ZrHf3O8 (space group Amm2) by GLLB-SC → electron effective mass m* 1.20 m0
HgNa4P2 (space group R-3m) by LDA → electron effective mass m* 0.21 m0
HfSi2O6 (space group C222), at 2 GPa by LDA → electron effective mass m* 0.56 m0
TiMg2SiO6 (space group R-3), ordered, space group R-3, 100% unlike pairs by LDA → electron effective mass m* 1.94 m0